Task: estimate the transition-state theory on rev-vdW-DF2//r2SCAN+rVV10 result for the reaction Mo(CO)6 → Mo(CO)5* + CO at a full inhibitor layer of (dimethylamino)dimethyl(octyl)silane (bound by SiMe2(nOct)(NMe2) + H* → SiC10H23* + C2H7N; 2.8 per nm²), less one molecule per cell, on a-SiO$_2$ with a surface OH coverage of 4.1 per nm² (in-plane cell area 1.45 nm², pressure of the gas 10 Pa) (remark: not checked against measurements; one patch of a glass that a learned potential made; the reference layer relaxed to a lower form; the slab has a lower form; with estimated vibrations).
Answer: log10(r$_{net}$ / s⁻¹) per site at 150 °C, competing reactions neglected -14.9, log10(r$_{net}$ / s⁻¹) per site at 250 °C, competing reactions neglected -12.2 and log10(r$_{net}$ / s⁻¹) per site at 350 °C, competing reactions neglected -10.3

Task: estimate the transition-state theory on r2SCAN+rVV10 result for the reaction Ru(tmm)(CO)3 → Ru(tmm)(CO)2* + CO* (Ru(tmm)(CO)3 = tricarbonyl(trimethylenemethane)ruthenium) at a full inhibitor layer of (dimethylamino)trimethylsilane (bound by SiMe3(NMe2) → SiC3H9* + C2H6N*; 1.1 per nm²) on 0.25 ML O(hcp)/Ru(0001) in the (2×2) phase (in-plane cell area 1.76 nm², pressure of the gas 10 Pa) (remark: not checked against measurements; a higher saddle may lie on the way; from a constrained structure, not a true saddle; the inhibitors move aside, over an unknown barrier; the product can fall back, so it assumes a further step that takes 1 s; with estimated vibrations).
Answer: log10(r$_{net}$ / s⁻¹) per site at 150 °C, competing reactions neglected 0.7, log10(r$_{net}$ / s⁻¹) per site at 250 °C, competing reactions neglected 0.7 and log10(r$_{net}$ / s⁻¹) per site at 350 °C, competing reactions neglected 0.7

Task: estimate the transition-state theory on HSE06-D3(BJ)//r2SCAN+rVV10 result for the reaction Hf(MeCp)2Me(OMe) → Hf(MeCp)2(OMe)* + Me* (Hf(MeCp)2Me(OMe) = methoxo(methyl)bis(methylcyclopentadienyl)hafnium) on bare noncrystalline HfO$_2$ (in-plane cell area 1.19 nm², pressure of the gas 10 Pa) (remark: r2SCAN+rVV10 missed its lab check on sticking probabilities; crowded by its periodic images; no saddle was found; one patch of a glass that a learned potential made; the adsorbed molecule has a nearly broken bond; the product can fall back, so it assumes a further step that takes 1 s).
Answer: log10(r$_{net}$ / s⁻¹) per site at 150 °C, competing reactions neglected 4.1, log10(r$_{net}$ / s⁻¹) per site at 250 °C, competing reactions neglected 4.1, log10(r$_{net}$ / s⁻¹) per site at 350 °C, competing reactions neglected 4.0 and log10(r$_{net}$ / s⁻¹) per site at 450 °C, competing reactions neglected 3.9

Task: estimate the transition-state theory on r2SCAN+rVV10 result for the reaction RuCpEt(CO)2 → Ru(C5H5)Et(CO)* + CO* (RuCpEt(CO)2 = dicarbonyl(cyclopentadienyl)(ethyl)ruthenium) at a full inhibitor layer of bis(dimethylamino)dimethylsilane (bound by SiMe2(NMe2)2 → SiC4H12N* + C2H6N*; 1.1 per nm²), less one molecule per cell, on bare TiN(100) (1.78 nm² cell, gas at 10 Pa) (remark: not checked against measurements; an unconfirmed saddle; other bonds change too; the product can fall back, so it assumes a further step that takes 1 s; with estimated vibrations).
Answer: log10(r$_{net}$ / s⁻¹) per site at 150 °C, competing reactions neglected -3.9, log10(r$_{net}$ / s⁻¹) per site at 250 °C, competing reactions neglected -6.2 and log10(r$_{net}$ / s⁻¹) per site at 350 °C, competing reactions neglected -7.8